## monoclinic HfO2 in P21/c, indium-on-hafnium substitution (InHf), total magnetic moment 1 μB for q = 0 and 0 μB for q = -1
DD-r2SCAN results
remark: the same atoms are lower as another defect; such values missed their lab check
vertical emission energy if radiative (electron capture at charge 0): 4.05 eV

## β-Si3N4, arsenic-on-silicon substitution (AsSi), M_tot = 1 μ_B at q = 0, M_tot = 0 μ_B at q = -1, metastable state at q = -1
HISS results
remark: one charge is never the lowest (negative U); such values missed their lab check
vertical emission energy if radiative (electron capture at charge 0): 1.19 eV
vertical photoionization energy (electron release from charge -1): 4.18 eV
vertical emission energy if radiative (hole capture at charge -1): 2.44 eV
vertical photoionization energy (hole release from charge 0): 5.44 eV

## α-quartz SiO2 in P3221, interstitial oxygen (O_i), M_tot = 1 μ_B at q = -1, M_tot = 0 μ_B at q = -2, metastable state at q = -1
r²SCAN results
remark: such energies were too low in their lab check
vertical emission energy if radiative (electron capture at charge -1): 0.83 eV
vertical photoionization energy (electron release from charge -2): 4.67 eV
vertical emission energy if radiative (hole capture at charge -2): 1.94 eV
vertical photoionization energy (hole release from charge -1): 5.78 eV

## diamond cubic Si in Fd-3m, S on Si's site next to Sn on Si's site, net spin 1 μB at charge +1 and 0 μB at charge 0
r²SCAN results
remark: such energies were too low in their lab check
vertical emission energy if radiative (electron capture at charge +1): 0.13 eV
vertical photoionization energy (electron release from charge 0): 0.16 eV
vertical emission energy if radiative (hole capture at charge 0): 0.62 eV
vertical photoionization energy (hole release from charge +1): 0.64 eV

## wurtzite GaN in P63mc, strontium-on-gallium substitution (SrGa), total magnetic moment 1 μB for q = 0 and 0 μB for q = -1
DD-r2SCAN results
remark: such values missed their lab check
vertical emission energy if radiative (electron capture at charge 0): 1.95 eV
vertical photoionization energy (electron release from charge -1): 3.26 eV
vertical emission energy if radiative (hole capture at charge -1): 0.43 eV
vertical photoionization energy (hole release from charge 0): 1.74 eV

## alpha-Al2O3 in R-3c, Fe on Al's site, net spin 5 μB at charge 0 and 4 μB at charge -1
r²SCAN results
remark: such energies were too low in their lab check
vertical emission energy if radiative (electron capture at charge 0): 2.35 eV
vertical photoionization energy (electron release from charge -1): 4.49 eV
vertical emission energy if radiative (hole capture at charge -1): 2.66 eV
vertical photoionization energy (hole release from charge 0): 4.80 eV